Simulation summary

r2SCAN+rVV10 gives TeO3 (space group P6322) a net spin moment of 0.0 μB/atom.
r²SCAN gives Li2Ca5B2N6 (space group P2/m) a net spin moment of 0.0 μB/atom.
GGA-PBE predicts that SrZnSi2O6 (space group P1) has a net spin moment of 0.0 μB/atom.
r²SCAN gives YBeSi (space group P63/mmc) a net spin moment of 0.0 μB/atom.
r²SCAN predicts that orthorhombic Cu2Y2O5 (space group Pnn2) (remark: the magnetic order is undecided) has a net spin moment of 0.0 μB/atom.
HSEsol predicts that monoclinic MoBr2Cl4 (space group C2/m) has a net spin moment of 0.0 μB/atom.
r2SCAN+U gives rhombohedral Fe2Pb3Sr3O12 (space group R3) a net spin moment of 0.0 μB/atom.
r2SCAN+rVV10 gives tetragonal Be2CuAsS (space group P4/nmm) a net spin moment of 0.0 μB/atom.
r2SCAN+U predicts that RaMnO2 (space group P41212) has a net spin moment of 0.0 μB/atom.
r2SCANh predicts that tetragonal LaPbO2Cl (space group P4/nmm) has a net spin moment of 0.0 μB/atom.
GGA-PBE predicts that LaAsS (space group Pnma) has a net spin moment of 0.0 μB/atom.
HSE06 gives Na2TiN2 (space group P4/nmm) a net spin moment of 0.0 μB/atom.